Calculated properties

VMoC<sub>2</sub> in #164 by HLE17 → density of states within about 0.2 eV of the Fermi level 0.922 states/eV per atom, mean Fermi velocity 2.520 10⁵ m/s
SrMg2SnSi in I4mm, Ge substituting for Sn, 1 in 5 by DFT (PBEsol) → substitution energy -0.07 eV
Sc<sub>2</sub>NO in #166, point defect Zr<sub>Sc</sub>, 1/26 substitution by DFT (PBEsol) → density of states within about 0.4 eV of the Fermi level 0.259 states/eV per atom
3R beta-CuCNS in #160, point defect Te<sub>N</sub>, 1/13 substitution by vdW-DF2 → calculated widest gap near the Fermi level 1.369 eV; vs measured: CuCNS (β, R3m): optical gap = 3.6 eV (p-type, absorption edge at 345 nm, diffuse reflectance)
orthorhombic barium metatitanate, point defect Cs<sub>Ba</sub>, 1/8 substitution by r2SCAN meta-GGA (remark: doubtful) → net spin moment of the cell 0.333 μB, largest spin moment on one atom 0.026 μB
La3Pd2Si2N3 in I4/mmm by r2SCAN+SOC → density of states within about 0.4 eV of the Fermi level 0.326 states/eV per atom
GaAl<sub>3</sub>Ag<sub>4</sub>S<sub>8</sub> in #5 by HSE06 hybrid DFT → energy of mixing from AgGaS2 and AgAlS2 in the I-42d structure 0.586 meV/atom
RhTlFr<sub>2</sub>F<sub>6</sub> in #225 by M06-2X → calculated widest gap near the Fermi level 8.707 eV, calculated gap between filled and empty levels 8.707 eV
InCuY<sub>4</sub> (001) in #11, d<sub>slab</sub> = 8.4 Å by HSE06 hybrid DFT → work function 3.71 eV
In<sub>6</sub>Ir in #123, point defect Cd<sub>In</sub> (site 1 of 3), 1/24 substitution by SCAN+rVV10 (remark: doubtful: it includes the strain energy of another functional's geometry) → substitution energy 0.05 eV
TiV2NiSi2 in R-3m by r2SCAN meta-GGA → lattice constant a 3.726 Å, lattice constant c 23.23 Å
AlPt<sub>5</sub>Mg<sub>4</sub> in #123, point defect Ga<sub>Al</sub>, 1/4 substitution by HSE06 hybrid DFT → substitution energy 0.97 eV
CrSb<sub>3</sub>Se<sub>8</sub> in #166 by vdW-DF-C09 (remark: doubtful: it includes the strain energy of another functional's geometry) → energy of formation -0.25 eV/atom
Ti<sub>5</sub>Si in #65, point defect Mn<sub>Ti</sub> (site 1 of 3), 1/30 substitution by DFT (PBEsol) → density of states within about 0.4 eV of the Fermi level 1.283 states/eV per atom
Rb3RhH6 in Fm-3m, (110) surface, 9.1 Å film by HSE06 hybrid DFT → ionization energy 4.70 eV
Al<sub>2</sub>MgBa<sub>2</sub>As<sub>4</sub> in #12 by r2SCAN meta-GGA → lattice constant a 15.90 Å, lattice constant b 4.059 Å, lattice constant c 7.591 Å, density 4.675 g/cm³, mean distance to the nearest neighbour 2.679 Å, β of the conventional cell 108.8 °